{"compound": "fergusonite YNbO4", "space_group": "C2/c", "method": "r²SCAN", "hole effective mass mh* harmonically averaged over directions [m_e]": 1.815}
{"compound": "monoclinic Ba2CaMgPb2", "space_group": "P2_1/c", "system": "superlattice, 2/2 stacking", "method": "r²SCAN", "remark": "doubtful: the gap is so narrow that the bands may be inverted", "hole effective mass mh* harmonically averaged over directions [m_e]": 0.242}
{"compound": "rhombohedral Zn2HfSnO6", "space_group": "R3", "system": "superlattice, 2/2 stacking", "method": "r²SCAN", "remark": "doubtful: two programs disagree under PBEsol", "hole effective mass mh* harmonically averaged over directions [m_e]": 2.632}
{"compound": "Tl2Al2P2SbAs", "space_group": "Pmm2", "system": "1 + 1 superlattice", "method": "r²SCAN", "hole effective mass mh* harmonically averaged over directions [m_e]": 0.076}